DFT results

Task: estimate the PET-OMAD-S (machine-learned potential) result for AgBC4P4 [P-43m].
Answer: isotropic shear modulus μ (Hill approximation) 1.65 GPa, Young's modulus (Voigt–Reuss–Hill average) 4.85 GPa, single-crystal elastic constant C11 31.58 GPa, single-crystal elastic constant C12 29.14 GPa, single-crystal elastic constant C44 2.01 GPa and ω_max(Γ) of the simulation cell 1470 1/cm

Q: What does DFT-PBEsol give for Zr4O2SbS [P-6m2]?
A: The isotropic shear modulus μ (Hill approximation) is 63.30 GPa, the Young's modulus (Voigt–Reuss–Hill average) is 167.5 GPa, the single-crystal elastic constant C11 is 210.8 GPa, the single-crystal elastic constant C12 is 117.7 GPa, the single-crystal elastic constant C13 is 126.3 GPa and the single-crystal elastic constant C33 is 271.6 GPa.

Task: estimate the PET-OMat-S (machine-learned potential) result for TiBC [P63/mmc].
Answer: isotropic shear modulus μ (Hill approximation) 149.9 GPa, Young's modulus (Voigt–Reuss–Hill average) 371.2 GPa, single-crystal elastic constant C11 627.0 GPa, single-crystal elastic constant C12 118.9 GPa, single-crystal elastic constant C13 185.9 GPa and single-crystal elastic constant C33 203.3 GPa

Task: estimate the PET-MAD-S 1.6+D3(BJ) (machine-learned potential) result for CdZn4S4Te [R3m].
Answer: isotropic shear modulus μ (Hill approximation) 26.67 GPa, Young's modulus (Voigt–Reuss–Hill average) 70.56 GPa, single-crystal elastic constant C11 102.2 GPa, single-crystal elastic constant C12 49.62 GPa, single-crystal elastic constant C13 41.99 GPa and single-crystal elastic constant C33 126.5 GPa

Q: What does PET-OMAD-S (machine-learned potential) give for CsMg4As3 [P4/mmm]?
A: The isotropic shear modulus μ (Hill approximation) is 18.39 GPa, the Young's modulus (Voigt–Reuss–Hill average) is 45.41 GPa, the single-crystal elastic constant C11 is 71.52 GPa, the single-crystal elastic constant C12 is 18.85 GPa, the single-crystal elastic constant C13 is 13.74 GPa and the single-crystal elastic constant C33 is 35.99 GPa.

Task: estimate the PET-OMat-S (machine-learned potential) result for the Au-Mg-In compound Au4Mg3In5 [P-43m].
Answer: isotropic shear modulus μ (Hill approximation) 5.41 GPa, Young's modulus (Voigt–Reuss–Hill average) 15.76 GPa, single-crystal elastic constant C11 69.61 GPa, single-crystal elastic constant C12 58.68 GPa, single-crystal elastic constant C44 5.37 GPa and VRH Poisson's ratio 0.458

Q: What does DFT-PBEsol give for CuAgGeSeTe2 [P21]?
A: The isotropic shear modulus μ (Hill approximation) is 17.97 GPa, the Young's modulus (Voigt–Reuss–Hill average) is 48.64 GPa, the ω_max(Γ) of the simulation cell is 228.0 1/cm, the ΔE_mix vs. Cmc21 Ag2GeSeTe2 and Cmc21 Cu2GeSeTe2 is -1.401 meV/atom, the VRH Poisson's ratio is 0.353 and the speed of sound (longitudinal, polycrystalline) is 3.611 km s⁻¹.

Task: estimate the MACE-MPA-0+D3(BJ) (machine-learned potential) result for the In-Ga-Bi compound InGa5Bi6 [P3m1].
Answer: isotropic shear modulus μ (Hill approximation) 15.78 GPa, Young's modulus (Voigt–Reuss–Hill average) 42.79 GPa, single-crystal elastic constant C11 75.62 GPa, single-crystal elastic constant C12 38.43 GPa, single-crystal elastic constant C13 34.48 GPa and single-crystal elastic constant C33 79.15 GPa

Q: What does PET-OMAD-S (machine-learned potential) give for Al3P2As [Imm2]?
A: The isotropic shear modulus μ (Hill approximation) is 40.04 GPa, the Young's modulus (Voigt–Reuss–Hill average) is 102.5 GPa, the VRH Poisson's ratio is 0.280, the Vickers hardness predicted by an empirical model is 6.046 GPa, the speed of sound (longitudinal, polycrystalline) is 6.789 km s⁻¹ and the polycrystalline transverse sound velocity is 3.755 km s⁻¹.

Task: estimate the SevenNet-0 (machine-learned potential) result for AgGa2PTe2 [I-4m2].
Answer: isotropic shear modulus μ (Hill approximation) 15.63 GPa, Young's modulus (Voigt–Reuss–Hill average) 41.97 GPa, single-crystal elastic constant C11 65.57 GPa, single-crystal elastic constant C12 26.43 GPa, single-crystal elastic constant C13 37.25 GPa and single-crystal elastic constant C33 70.67 GPa

Task: estimate the DFT-PBEsol result for lanthanum yttrium palladium oxide (LaY3Pd4O10) [Pm].
Answer: isotropic shear modulus μ (Hill approximation) 52.27 GPa, Young's modulus (Voigt–Reuss–Hill average) 140.8 GPa, ω_max(Γ) of the simulation cell 605.2 1/cm, ΔE_mix vs. P42/m La2Pd2O5 and P42/m Y2Pd2O5 5.197 meV/atom, VRH Poisson's ratio 0.347 and speed of sound (longitudinal, polycrystalline) 5.543 km s⁻¹

Task: estimate the MACE-MPA-0 (machine-learned potential) result for the Sr-La-Au-Ga compound SrLaAu2Ga2 [P-3m1].
Answer: isotropic shear modulus μ (Hill approximation) 25.30 GPa, Young's modulus (Voigt–Reuss–Hill average) 64.73 GPa, single-crystal elastic constant C11 106.0 GPa, single-crystal elastic constant C12 41.81 GPa, single-crystal elastic constant C13 33.81 GPa and single-crystal elastic constant C33 48.51 GPa

Q: What does PET-MAD-S 1.6 (machine-learned potential) give for francium palladium platinum hydride (Fr2PdPtH4) [Amm2]?
A: The isotropic shear modulus μ (Hill approximation) is 8.35 GPa, the Young's modulus (Voigt–Reuss–Hill average) is 22.27 GPa, the ω_max(Γ) of the simulation cell is 1739 1/cm, the ΔE_mix vs. Cmcm FrPdH2 and Cmcm FrPtH2 is -22.16 meV/atom, the VRH Poisson's ratio is 0.334 and the speed of sound (longitudinal, polycrystalline) is 2.281 km s⁻¹.

Q: What does PET-OMat-S (machine-learned potential) give for HfTi3Si2C6 [P3m1]?
A: The isotropic shear modulus μ (Hill approximation) is 56.92 GPa, the Young's modulus (Voigt–Reuss–Hill average) is 153.1 GPa, the single-crystal elastic constant C11 is 275.5 GPa, the single-crystal elastic constant C12 is 109.9 GPa, the single-crystal elastic constant C13 is 108.2 GPa and the single-crystal elastic constant C33 is 274.3 GPa.

When SrF2 (Fm-3m) is measured, the shear modulus is 34.6 GPa (fluorite, 300 K, Hill average of single-crystal constants, ultrasonic pulse), the Young's modulus is 90 GPa (cubic, 293 K, polycrystal average from single-crystal data), the C11 is 124 GPa (cubic, single crystal, 298 K), the C12 is 43.05 GPa (fluorite, single crystal, 300 K, ultrasonic), the C44 is 31.8 GPa (single crystal) and the Poisson's ratio is 0.29 (cubic, 293 K, polycrystal average from single-crystal data).
Task: estimate the DFT-PBEsol result for cubic SrF2 [Fm-3m] (started as fluorite).
Answer: isotropic shear modulus μ (Hill approximation) 34.45 GPa, Young's modulus (Voigt–Reuss–Hill average) 89.39 GPa, single-crystal elastic constant C11 125.5 GPa, single-crystal elastic constant C12 47.65 GPa, single-crystal elastic constant C44 31.74 GPa and VRH Poisson's ratio 0.298

Task: estimate the DFT-PBEsol result for KBaSeBr [P4/mmm].
Answer: isotropic shear modulus μ (Hill approximation) 15.36 GPa, Young's modulus (Voigt–Reuss–Hill average) 38.98 GPa, single-crystal elastic constant C11 52.99 GPa, single-crystal elastic constant C12 29.48 GPa and single-crystal elastic constant C13 7.78 GPa

Task: estimate the PET-OMAD-S (machine-learned potential) result for LiMgN [F-43m].
Answer: isotropic shear modulus μ (Hill approximation) 81.61 GPa, Young's modulus (Voigt–Reuss–Hill average) 193.5 GPa, single-crystal elastic constant C11 267.9 GPa, single-crystal elastic constant C12 19.82 GPa, single-crystal elastic constant C44 61.28 GPa and VRH Poisson's ratio 0.185

Q: What does PET-MAD-S 1.6 (machine-learned potential) give for the Sr-Rh-Al compound SrRhAl6 [P4/mmm]?
A: The isotropic shear modulus μ (Hill approximation) is 48.32 GPa, the Young's modulus (Voigt–Reuss–Hill average) is 119.7 GPa, the single-crystal elastic constant C11 is 146.8 GPa, the single-crystal elastic constant C12 is 30.59 GPa, the single-crystal elastic constant C13 is 51.25 GPa and the single-crystal elastic constant C33 is 126.5 GPa.

Task: estimate the SevenNet-l3i5 (machine-learned potential) result for the Ta-Ga-Al compound TaGa2Al [I-4m2].
Answer: isotropic shear modulus μ (Hill approximation) 34.86 GPa, Young's modulus (Voigt–Reuss–Hill average) 95.81 GPa, single-crystal elastic constant C11 172.3 GPa, single-crystal elastic constant C12 155.3 GPa, single-crystal elastic constant C13 74.59 GPa and single-crystal elastic constant C33 196.1 GPa

Task: estimate the PET-OMat-S (machine-learned potential) result for InGa4PSb4 [R3m].
Answer: isotropic shear modulus μ (Hill approximation) 24.91 GPa, Young's modulus (Voigt–Reuss–Hill average) 63.01 GPa, single-crystal elastic constant C11 78.87 GPa, single-crystal elastic constant C12 28.14 GPa, single-crystal elastic constant C13 23.93 GPa and single-crystal elastic constant C33 92.55 GPa

Task: estimate the DFT-PBEsol result for Ca2MgTeO6 [C2/m].
Answer: isotropic shear modulus μ (Hill approximation) 68.99 GPa, Young's modulus (Voigt–Reuss–Hill average) 176.7 GPa, VRH Poisson's ratio 0.281, speed of sound (longitudinal, polycrystalline) 6.979 km s⁻¹ and polycrystalline transverse sound velocity 3.854 km s⁻¹

Task: estimate the PET-OMat-S (machine-learned potential) result for the Sc-Ag-Zn-Sn compound ScAgZnSn [Pmmm].
Answer: isotropic shear modulus μ (Hill approximation) 34.33 GPa, Young's modulus (Voigt–Reuss–Hill average) 89.17 GPa, VRH Poisson's ratio 0.299, speed of sound (longitudinal, polycrystalline) 4.097 km s⁻¹, polycrystalline transverse sound velocity 2.195 km s⁻¹ and θ_D from elastic constants 270.6 K

Task: estimate the PET-OMAD-S (machine-learned potential) result for the Ba-Cu-Zn-Sn compound Ba2CuZnSn2 [P-6m2].
Answer: isotropic shear modulus μ (Hill approximation) 19.57 GPa, Young's modulus (Voigt–Reuss–Hill average) 50.17 GPa, single-crystal elastic constant C11 74.09 GPa, single-crystal elastic constant C12 36.54 GPa, single-crystal elastic constant C13 22.22 GPa and single-crystal elastic constant C33 48.42 GPa

Task: estimate the PET-MAD-S 1.6 (machine-learned potential) result for In4AlAs4Sb [R3m].
Answer: isotropic shear modulus μ (Hill approximation) 24.27 GPa, Young's modulus (Voigt–Reuss–Hill average) 63.31 GPa, single-crystal elastic constant C11 92.27 GPa, single-crystal elastic constant C12 37.78 GPa, single-crystal elastic constant C13 31.70 GPa and single-crystal elastic constant C33 98.73 GPa

Q: What does PET-OMat-S (machine-learned potential) give for the Hf-Pt-Zn compound Hf3PtZn2 [P-3m1]?
A: The isotropic shear modulus μ (Hill approximation) is 26.46 GPa, the Young's modulus (Voigt–Reuss–Hill average) is 74.37 GPa, the single-crystal elastic constant C11 is 187.1 GPa, the single-crystal elastic constant C12 is 115.6 GPa, the single-crystal elastic constant C13 is 91.08 GPa and the single-crystal elastic constant C33 is 209.8 GPa.

Task: estimate the PET-OMAD-S (machine-learned potential) result for titanium ruthenium molybdenum nitride (Ti2RuMoN2) [Imm2].
Answer: isotropic shear modulus μ (Hill approximation) 112.9 GPa, Young's modulus (Voigt–Reuss–Hill average) 292.6 GPa, VRH Poisson's ratio 0.296, speed of sound (longitudinal, polycrystalline) 7.071 km s⁻¹, polycrystalline transverse sound velocity 3.807 km s⁻¹ and θ_D from elastic constants 562.3 K

Q: What does PET-OMat-S (machine-learned potential) give for ordered Mg0.75Cd0.125Zn0.125 [I4/mmm]?
A: The isotropic shear modulus μ (Hill approximation) is 14.13 GPa, the Young's modulus (Voigt–Reuss–Hill average) is 37.55 GPa, the single-crystal elastic constant C11 is 62.11 GPa, the single-crystal elastic constant C12 is 16.47 GPa, the single-crystal elastic constant C13 is 33.28 GPa and the single-crystal elastic constant C33 is 39.36 GPa.

Task: estimate the PET-MAD-S 1.6 (machine-learned potential) result for the Ir-Pt-Cu compound IrPtCu6 [P4/mmm].
Answer: isotropic shear modulus μ (Hill approximation) 74.34 GPa, Young's modulus (Voigt–Reuss–Hill average) 194.7 GPa, single-crystal elastic constant C11 223.2 GPa, single-crystal elastic constant C12 145.2 GPa, single-crystal elastic constant C13 142.2 GPa and single-crystal elastic constant C33 228.0 GPa

Q: What does SevenNet-l3i5 (machine-learned potential) give for cesium rubidium lithium sulfide (CsRbLi2S2) [P4mm]?
A: The isotropic shear modulus μ (Hill approximation) is 12.73 GPa, the Young's modulus (Voigt–Reuss–Hill average) is 31.62 GPa, the single-crystal elastic constant C11 is 44.63 GPa, the single-crystal elastic constant C12 is 10.62 GPa, the single-crystal elastic constant C13 is 14.42 GPa and the single-crystal elastic constant C33 is 22.95 GPa.

Q: What does DFT-r2SCAN give for Ra2SrSeS2 [C2/c]?
A: The isotropic shear modulus μ (Hill approximation) is 24.26 GPa, the Young's modulus (Voigt–Reuss–Hill average) is 60.84 GPa, the ω_max(Γ) of the simulation cell is 221.3 1/cm, the ΔE_mix vs. Immm Ra2SrS3 and Immm Ra2SrSe3 is 5.595 meV/atom, the VRH Poisson's ratio is 0.254 and the speed of sound (longitudinal, polycrystalline) is 3.673 km s⁻¹.

Task: estimate the PET-OMAD-S (machine-learned potential) result for silver copper aluminum sulfide (AgCuAl2S4) [I-4].
Answer: isotropic shear modulus μ (Hill approximation) 24.50 GPa, Young's modulus (Voigt–Reuss–Hill average) 66.69 GPa, single-crystal elastic constant C11 100.6 GPa, single-crystal elastic constant C12 70.82 GPa, single-crystal elastic constant C13 68.89 GPa and single-crystal elastic constant C33 100.8 GPa

Q: What does Stillinger-Weber (force field) give for HgZn3SeTe3 [R3m]?
A: The isotropic shear modulus μ (Hill approximation) is 20.18 GPa, the Young's modulus (Voigt–Reuss–Hill average) is 53.88 GPa, the single-crystal elastic constant C11 is 78.16 GPa, the single-crystal elastic constant C12 is 39.88 GPa, the single-crystal elastic constant C13 is 40.19 GPa and the single-crystal elastic constant C33 is 93.60 GPa.